Computed values

r2SCAN on HSE06 geometries gives a Hf vacancy in ordered Hf0.5Zr0.5O2 in No. 7 (polar orthorhombic phase, Hf and Zr in alternate (001) planes, charge -1, spin 1/2, about C1 symmetry, nucleus: Zr with 7 O at 2.07 to 2.42 Å, 3.26 Å from the atom with the most spin) (remark: the state is in doubt; the isotropic part is numerically unsure by about 3 MHz; the isotropic part lacks core polarization; in a test radical the isotropic part was over 25% off the all-electron value) an isotropic ⁹¹Zr hyperfine coupling a of 3.69 MHz.
r2SCAN on HSE06 geometries gives a La-on-Zr substitution in monoclinic zirconium oxide in No. 14 (charge +1, spin 1, about C1 symmetry, nucleus: Zr with 7 O at 2.03 to 2.33 Å, 3.96 Å from the atom with the most spin) (remark: a lower, rearranged state exists; the isotropic part is numerically unsure by about 3 MHz; the isotropic part lacks core polarization; in a test radical the isotropic part was over 25% off the all-electron value) an isotropic ⁹¹Zr hyperfine coupling a of -3.15 MHz.